Calculated properties

At the r2SCAN meta-GGA level, Ta (elemental tantalum) in Im3̄m (in compression along [111], other stresses relaxed) shows an initial modulus of elasticity of 196 GPa. At the LAK on r2SCAN geometries level, an O atom (bonded to 2 Ga and 1 Zn; 2.79 Å from the defect) at interstitial H (charge -1; as H on metal; nearest metals Ga at 1.6 Å, Ga at 2.2 Å, Ga at 3.2 Å, Ga at 3.3 Å and In at 3.4 Å) in amorphous In-Ga-Zn-O (In:Ga:Zn = 1:4:1) (remark: such values missed their lab check; a learned potential made the glass; usually not the lowest form at this charge; includes a lasting rearrangement of the glass) shows an oxygen-17 quadrupolar coupling C_Q of 5.38 MHz.